Cd6S2SeTe3 (Cm, #8) (+1% biaxial strain in the (001) plane) was studied in GW (G0W0 from r2SCAN), where its computed VBM–CBM gap equals 1.30 eV.

Within SCAN+rVV10, In3GaNAs3 (R3m) (at 4 GPa) is found to have a computed VBM–CBM gap of 0.00 eV.

Within r2SCAN, chalcopyrite CuAlSe2 (I-42d) (-0.5% uniaxial strain along [001]) is found to have a computed VBM–CBM gap of 1.52 eV. Experimentally, unstrained CuAlSe2 (chalcopyrite, I-42d) has a band gap of 2.65 eV (110 K, direct).

Within DD-r2SCANH, C2H6Cl2SO (P2_1, #4) (at 4 GPa) is found to have a computed VBM–CBM gap of 4.74 eV.

ruthenium telluride (RuTe5) (Cmmm, #65) was studied in HSE06, where its computed VBM–CBM gap equals 0.00 eV.

Within DSH, CsAlTe2 (Immm) is found to have a computed VBM–CBM gap of 3.08 eV.

Within HISS, the Sr-Cd compound SrCd5 (F-43m, #216) is found to have a computed VBM–CBM gap of 0.00 eV.

ScAuSnS3 (Cmcm) (on the lattice of YAuSnS3) was studied in HSE06, where its computed VBM–CBM gap equals 1.42 eV.